DFT results

cubic Al1 La1 O6 Si1 Sr1 (space group F-43m, #216) | r²SCAN | shear modulus: 147 GPa | modulus of elasticity in tension: 360 GPa